Computed values

- Zr4Ir4Si3Ge [Pm], -4.5% uniaxial strain along [100], other dimensions held: HISS calculated band gap 0.0 eV
- La$_{5}$As$_{4}$Sb [I4/mmm, #139]: DFT-HSE06 calculated band gap 0.0 eV
- CrGaF6 [R-3]: vdW-DF2 calculated band gap 2.0 eV
- Co$_{4}$Fe$_{3}$Pd [P$\bar{6}$m2, #187]: DFT (LDA) calculated band gap 0.0 eV
- Cs2FeBrF6 [I4/mmm], spins alternating (110) planes: N12-SX calculated band gap 2.5 eV
- LaScO2Se [Cmcm], +3.6% uniaxial strain along [100], other dimensions held: DFT-r2SCAN calculated band gap 2.5 eV
- Al3CeFe2 [P6/mmm, No. 191]: TM (remark: doubtful) calculated band gap 0.0 eV
- NaAu$_{3}$ZrSe$_{2}$S$_{2}$ [Cmm2, #35]: DFT (LDA) (remark: doubtful: the gap is so narrow that the bands may be crossed or inverted) calculated band gap 0.1 eV